Simulation summary

ordered Al0.75Ga0.25N in P-43m; PET-OMat-S (machine-learned potential); E_mix (ref. GaN and AlN, both F-43m): 0.400 meV per atom